Calculated properties

| Crystal | Space group | System | Functional | Remark | Result |
|---|---|---|---|---|---|
| O vacancy in the interface region of SiO2 on Si(001), model 2 | - | 1.4 Å into the amorphous SiO2 from interface 1, total charge 0, reaction: Si-Si + H2O → Si-OH + H-Si | r2SCAN+rVV10 | one path at one site in one model; the reactants have a lower arrangement; not checked against measurements | E_IS − E(site⁰) − E(H2O, gas) -0.34 eV |
| gas-phase reaction CoCp(CO) + SiH3OH → CoH(OSiH3)Cp(CO) | - | second reactant: a molecular model of a lone silanol, in its smallest model; surface modeled: silica | ωB97X-D3(BJ) | - | S(TS) − S(separated reactants) at 298 K and 1 bar on the triplet path -159.1 J/(mol K); zero-point energy contribution to the activation enthalpy relative to the separated reactants on the triplet pathway -9.2 kJ mol⁻¹ |
| the reaction C2* → 2 C* on Al/Ir-terminated IrAl(110) | - | - | harmonic transition-state theory on RPBE//rev-vdW-DF2 | the surface itself rearranges; only an estimate, as no saddle converged | log10 of the forward rate constant in s⁻¹ at 200 °C -13.2; log10 of the forward rate constant in s⁻¹ at 300 °C -8.6; log10 of the forward rate constant in s⁻¹ at 400 °C -5.3; log10 of the site-normalized backward rate constant in s⁻¹ at unit coverages, 300 °C 5.0 |
| fcc Ir(100) after random deposition of 7.6 O atoms per nm² and a subsequent anneal | - | arithmetic mean, n = 2 samples, simulation cell 118 Å² in area | r2SCAN + Boltzmann transport | this method missed its lab check | surface diffuseness 1 − p (0 = fully specular) 0.704; Δρ·d per surface, thick-film limit 5.22 μΩ cm nm |
| SiH3 adsorbed on Si/Ti-terminated Ti5Si3(0001) | - | in-plane cell area 1.44 nm² | RPBE//rev-vdW-DF2 | not checked against measurements; its magnetic state may differ from rev-vdW-DF2's; the program warned about an electronic state | average formation energy per adsorbed species at 0.7 per square nanometre, relative to SiH4 and H2 in the gas phase -1.48 eV; average formation energy per adsorbed species at 2.8 per square nanometre, relative to SiH4 and H2 in the gas phase -1.12 eV; average formation energy per adsorbed species at 3.5 per square nanometre, relative to SiH4 and H2 in the gas phase -0.89 eV; average formation energy per adsorbed species at 6.3 per square nanometre, relative to SiH4 and H2 in the gas phase -0.37 eV |
| bare Mo(110) | - | tricarbonyl(cycloheptatriene)molybdenum adsorbed on a full inhibitor layer of butylphosphonic acid (bound by BuPO3H2 → PC4H10O3* + ½ H2; 5.9 per nm²), 1.54 nm² cell, gas at 10 Pa | transition-state theory on optB88-vdW//r2SCAN+rVV10 | not checked against measurements; with estimated vibrations | log10(θ) at adsorption-desorption equilibrium for the intact molecule, 250 °C, reactions ignored -8.8 |
| an O vacancy near the interface of La-doped HfO2/SiO2 on Si(001) | - | 0.2 Å into the amorphous HfO2 from interface 2, the first interface of SiO2 with HfO2, total charge +1, reaction: H in the O vacancy → the vacancy + H on a nearby anion | r2SCAN + transition-state theory with a kT/h prefactor | one path at one site in one model; not checked against measurements | lg(k_f/s⁻¹), ZPE-corrected, at 125 °C -8.8; lg(k_f/s⁻¹), ZPE-corrected, at 400 °C 0.3 |
| amorphous In-Ga-Zn oxide (In:Ga:Zn = 1:2:1) | - | In atom (bonded to 6 O at 2.03 to 2.49 Å), defect-free, quenched sample 3 | r2SCAN with semicore states | such values missed their lab check, which had only other elements; a learned potential made the glass | nuclear quadrupole interaction constant C_Q(¹¹⁵In) -438 MHz |
| the fcc Rh(111) / C40 NbSi2(0001) junction | - | listed from the bottom up, matched at 3:1 surface cells, strained by up to 1.5%, close-packed rows parallel | r2SCAN + Landauer transport | this method missed its lab check on sharp joins of pure metals; an idealized interface; it has moments that may be an artifact | Sharvin-corrected specific resistance 2.83 fΩ m²; average probability that an electron coming from the lower Rh is reflected 89.7 %; mean electron reflection probability, upper NbSi2 side 36.3 %; Landauer G/A 0.2230 ×10¹⁵ S/m² |
| amorphous In-Ga-Zn-O (In:Ga:Zn = 1:4:1) | - | In atom (bonded to 5 O; 3.34 Å from the defect) at an O vacancy (charge +2; the missing O was bonded to 1 In and 2 Ga; nearest metals In at 2.2 Å, Ga at 2.7 Å, Ga at 2.8 Å, In at 3.3 Å and Ga at 3.5 Å) | LAK on r2SCAN geometries | such values missed their lab check, which had only other elements; a learned potential made the glass | nuclear quadrupole interaction constant C_Q(¹¹⁵In) -190 MHz |
| gas-phase ion-pair formation e⁻ + Si(O)Me2 → SiMe2⁺ + O⁻ + e⁻ | - | - | ωB97M-V//ωB97X-D3(BJ) | not checked against measurements | thermodynamic threshold (T = 0 K) 12.80 eV |
| gas-phase dissociative ionization e⁻ + AlH3(py) → AlH2(py) + H⁺ + 2 e⁻ | - | py: pyridine | CCSD(T)//ωB97X-D3(BJ) | not checked against measurements | thermodynamic threshold (T = 0 K) 17.02 eV |
| OSG network (SiCOH) of composition Si27C18O45H54 with 1.5 silicon atoms per CH3 group | - | reaction Si-O + HBr → Si-Br + H-O of one molecule with one Si-O bond, average of 3 typical bonds | rev-vdW-DF2 on r2SCAN+rVV10 geometries | the same calculation in r2SCAN+rVV10 missed its lab check on reaction energies; the glass is a bond-switching model | energy of the product minus that of the free molecule plus the empty glass 0.58 eV |
| polar orthorhombic (Pca21) HfO2 with Al on 6.25% of the cation sites and compensating vacancies on 1.56% of the O sites | - | (111) film at +1% biaxial strain, one quasi-random Hf30Al2O63 cell, uniform polarization reversal through the tetragonal structure | HSE06 on r2SCAN+rVV10 geometries | the tetragonal structure is distorted | computed bandgap (at the transition state) 5.5 eV |
| the reaction SiF* → F* + Si* on Si-terminated NbSi2(10-12) | - | - | r2SCAN+rVV10//rev-vdW-DF2 | the same calculation in rev-vdW-DF2 missed its lab check; the surface itself rearranges | activation barrier relative to the adsorbed reactant 1.30 eV |
| gas-phase dissociative electron attachment e⁻ + SbMe3 → SbMe2⁻ + CH3 | - | - | CCSD(T)//ωB97X-D3(BJ) | not checked against measurements | thermodynamic threshold (T = 0 K) 1.60 eV |
| Ir at an Ti site in a-TiN | - | site-averaged | r2SCAN | not checked against measurements; a learned potential made the glass; some hops don't start from their lowest state; some hops differ from the host atom's; sites were chosen for an easy hop of the host's atom | solute–vacancy binding energy for an adjacent Ti vacancy (positive = attraction) -0.45 eV; activation energy of the vacancy hop relative to that of Ti itself (difference in barriers minus vacancy binding) -0.36 eV |
| antipolar orthorhombic (Pbca) Hf0.5Zr0.5O2 with Y on 6.25% of the cation sites and compensating vacancies on 1.56% of the O sites | - | clamped to the polar phase's (111) plane at 0% biaxial strain, in its own lowest orientation, one quasi-random Hf15Zr15Y2O63 cell | r2SCAN+rVV10 | - | average Bader charge of Y 2.24 e; average Bader charge of Hf 2.73 e; average Bader charge of Zr 2.69 e; average Bader charge of O -1.36 e |
| hydroxylated anatase TiO2(001) surface with a terminal OH density of 4.7 nm⁻² | - | reaction O-H* + Hf(NMe2)4 → O-Hf(NMe2)3* + HNMe2 (first ligand exchange), A = 1.28 nm² per surface cell | RPBE//r2SCAN+rVV10 | r2SCAN+rVV10 missed its lab check on barriers; no saddle was found | maximum uphill energy along the full pathway through desorption, from any state to any later one 0.00 eV |
| V_O defect in amorphous Ga-Zn oxide, Ga/Zn = 1/2 | - | model 4 (156 atoms/cell) | DD-PBE0 | a learned potential made the glass; not checked against measurements; the highest saddle's energy is only estimated | percolation threshold energy for long-range hopping above the most stable site, charge state +2 1.91 eV |
| Nb_Si in CoSi(100) (Co/Si-terminated, site depth 3.0 Å) | - | - | rev-vdW-DF2 | this method missed its lab check on pure metals | segregation energy relative to the equivalent site 4.4 Å below the surface (negative if this site is favored) -0.08 eV |
| Si(100)-(2×1), with one OH and one H on each dimer, and every OH on the same side of the row, after replacing 1.7 OH per nm² by F | - | 1.18 nm² cell | HSE06//r2SCAN+rVV10 | r2SCAN+rVV10 missed its lab check on level shifts | E_HOMO of the slab's top half (vs. vacuum level) -5.68 eV; lowest unoccupied eigenvalue of the upper half of the slab, aligned to the vacuum level -3.91 eV |
| hcp Ru | P63/mmc | B hopping between interstitial positions, path: the lowest for long-range travel along one line | PBEsol | - | diffusion barrier 1.84 eV |
| gas-phase dissociative ionization e⁻ + MoCp(CO)(NO) → MoCp(NO)⁺ + CO + 2 e⁻ | - | - | r2SCAN-D4//ωB97X-D3(BJ) | not checked against measurements; the double hybrid and the other functionals disagree | thermodynamic threshold (T = 0 K) 8.74 eV |
| two layers of pseudomorphic Ta on W(110) | - | - | PBEsol | the added element's arrangement is assumed | work function φ 5.0 eV |
| Si2N2O | Cmc21 | B(Si)–H(i) center, charge +1, spin 1/2, about C1 symmetry, nucleus: H with 1 N at 1.03 Å, part of the defect, 3.07 Å from the atom with the most spin | HSE06 | - | isotropic component of the ¹H hyperfine tensor 0.21 MHz; ¹H dipolar hyperfine coupling T (A∥ = a_iso + 2T) 1.89 MHz; Voronoi atomic spin population ρ 0.000 electrons |
| gaseous RuO2Br | - | name: bromodioxoruthenium | ωB97X-D3(BJ) | - | zero-point energy E_ZP 0.186 eV |
| single gas-phase pair of neutral Tc and Hg atoms | - | lowest electronic state found, head-on collision, vs. center-of-mass energy | scalar-relativistic ωB97M-V | not checked against measurements | turning-point distance for a collision energy of 1000 eV 0.741 angstrom; turning-point distance for a collision energy of 3000 eV 0.542 angstrom |
| polar orthorhombic (Pca21) Hf0.5Zr0.5O2 with S on 3.12% of the anion sites | - | zero external stress, single Hf16Zr16O62S2 SQS cell, concerted ferroelectric switching by O migration across the cation layers via Pbcm | r2SCAN+rVV10 | this method missed its lab check; real films switch at far lower fields | intrinsic E_c from the steepest slope of the path (forward) 12.2 MV/cm; intrinsic E_c from the steepest slope of the path (backward) 12.1 MV/cm |
| hydroxylated (0001) face of wurtzite-phase ZnO with bridging OH at an areal density of 5.6 nm⁻² | - | band of the bend of OH bonded to three Zn (mixed with the bend of OH bonded to Mo and Zn; the lower in wavenumber of 2 such; one mode per cell) at the reacting site after the step O-H* + MoO2Cl2 → O-MoO2Cl* + HCl, in-plane cell area of 1.1 nm² | r2SCAN+rVV10 | such values missed their lab check in r2SCAN+rVV10; the slab has an unscreened polarization field; the product may have lower forms | wave number (harmonic) 502 1/cm |
| gas-phase dissociation SnMe3(dmp) → SnMe2(dmp) + CH3 | - | dmp: 3-dimethylaminopropyl | PBE0-D3(BJ)//ωB97X-D3(BJ) | not checked against measurements | BDE at 0 K 2.80 eV |
| thermal ALD of Mo3Si on Si-terminated Mo3Si(110) from MoBr4, then SiCl4, then H2 | - | doses: 10 Pa for 2 s then 100 Pa for 10 s then 100 Pa for 10 s, with 5 s purges | a mean-field microkinetic model on rev-vdW-DF2 (worse than guessing on published processes) | this model missed its lab check; growth from the precursor alone may be false; self-limited growth, off the film's composition | net Mo GPC at 400 °C 3.8 atoms/nm²; net Si GPC at 400 °C 0.42 atoms/nm² |